Simulation summary

DFT (LDA) run on GeSb2Se4 (R3m) finished: lowest Γ-point phonon frequency excluding acoustic modes (imaginary reported as negative) = 47.25 cm⁻¹